First-principles data

When the band of the Si-O stretch of O bonded to Hf and Si (mixed with the symmetric Hf-O stretch of O bonded to Hf and Si; the higher in wavenumber of 2 such; one mode per cell) at the reacting site after the step O-H* + O-HfI3* → (O)2HfI2* + HI (earlier: HfI4 binds at O-H and loses I as HI) on amorphous SiO2 with 4.1 OH per nm² (1.5 nm² cell) is calculated with rev-vdW-DF2 (remark: not checked against measurements; one small patch, and a learned potential made the glass; the product may have lower forms), the IR intensity per cell with the field normal to the surface is 230 km/mol. We ran PBEsol with a finer k-mesh on r2SCAN+rVV10 geometries on (001)-oriented polar orthorhombic Hf0.5Zr0.5O2 (space group Pca2_1) between short-circuited titanium-terminated TiN(111) electrodes (8 cation planes thick, ordered alloy, rock-salt TiN strained to fit the film, abrupt single-domain model, polarization counted from cubic fluorite, with Mo in place of the metal of the electrode's first plane at its top interface, at the bottom electrode) (remark: the same calculation in r2SCAN+rVV10 missed its lab check; includes any change in the interface's bonding) and found that its ΔΦB for electrons (P away from electrode − P toward electrode) is 0.51 eV.